{"formula": "melt-quenched amorphous InGaZnO₄ (quench rate 3 K/ps)", "case": "O atom (neighbours Zn at 1.98 Å (which has 4 O), In at 2.03 Å (4 O), In at 2.13 Å (6 O); 2.42 Å from the defect) at an O vacancy (charge +2; the missing O was bonded to 1 In, 1 Ga and 2 Zn; nearest metals Zn at 2.1 Å, Zn at 2.3 Å, In at 2.5 Å, Zn at 3.0 Å and Ga at 3.1 Å)", "xc": "r2SCAN with a full core hole", "remark": "such values missed their lab check; a learned potential made the glass; includes a lasting rearrangement of the glass", "change in oxygen K-edge X-ray absorption onset energy from that of the same atom without the defect [eV]": -0.68, "O K-edge XANES centroid shift (same atom, with defect minus without) [eV]": -0.41}